Computed values

compound & space group & system & method & remark & result \\
\hline
WSiC$_2$ & #160 & (11$\bar{2}$0) surface plane, d$_{slab}$ = 7.8 Å & PBE & - & density of states within about 0.2 eV of the Fermi energy 0.410 states/eV per atom \\
KNaTaNbO$_6$ & #216 & - & PBEsol & doubtful & hole effective mass m$_h$* harmonically averaged over directions 1.512 m₀ \\
Zn2SnGeO6 & R3 & - & MACE-MPA-0 (machine-learned potential) & - & mean atomic volume 11 Å^3/atom \\
Y$_2$ScInN$_4$ & #139 & (100) surface plane, d$_{slab}$ = 11.9 Å & LDA & - & theoretical bandgap 0.3 eV \\